Compound	Symmetry	Theory	Result
CsLaSe₂	R3̄m	HSE06	calculated VBM–CBM gap 2.94 eV
CoVO(AsO₄)	C2/c	HSE06	maximum local moment m_max 2.65 Bohr magnetons; magnetization 0.62 T; energy by which FM order is favored over the best competing order 4 meV per magnetic atom
MnFeBe₄	F4̄3m	r2SCAN	mean atomic volume 8.7 Å³ per atom
Ga₃SbTe₃	Cm	r2SCAN+rVV10	formation enthalpy -0.32 eV/atom